According to HSE06 on r2SCAN+rVV10 geometries, an M-phase (P21/c) ZrO2 (010) film with 6 layers of metal ions and vacuum on both sides (H2O uptake: 4 per 27 Å² per face) (remark: the same calculation in r2SCAN+rVV10 missed its lab check) has a surface energy σ (mean of both faces, relative to the crystal and free H2O at 0 K) of -0.72 J m⁻² and an energy of adsorption on the initially bare film, per H2O (negative when energetically favoured) of -0.844 eV.